First-principles data

r²SCAN+U predicts that trigonal NiU2O6 (P321) (T = 300 K) has a phonon frequency below which 50% of the heat is carried of 45 cm-1 and a phonon frequency below which 90% of the heat is carried of 113 cm-1. r2SCAN meta-GGA gives monoclinic GeRuTe (P2_1/c) (T = 600 K) a single-grain lattice thermal conductivity κ_l (a axis, 100 nm grain) of 4.0 W/m-K, a single-grain lattice thermal conductivity κ_l (b axis, 100 nm grain) of 5.6 W/m-K and a lattice thermal conductivity κ_L of an individual 100 nm crystallite along the c axis of 4.6 W/m-K. r²SCAN+rVV10 gives orthorhombic BaGdCuTe3 (Cmcm) (T = 600 K) a single-grain lattice thermal conductivity κ_l (a axis, 100 nm grain) of 1.0 W/m-K, a single-grain lattice thermal conductivity κ_l (b axis, 100 nm grain) of 0.42 W/m-K and a lattice thermal conductivity κ_L of an individual 100 nm crystallite along the c axis of 0.63 W/m-K. r²SCAN+U gives Na2UF6 (Immm) a constant-volume specific heat (Cv, 298 K) of 0.500 J/(g K).